Simulation summary

NaRaP (space group P-62m)
functional: the relaxation of a second structure type (r2SCAN)
calculated functional's gap in the half-Heusler form: 1.00 eV

MgPtIn (space group P63/mmc)
functional: the relaxation of a second structure type (r2SCAN)
calculated functional's gap in the half-Heusler form: 0.00 eV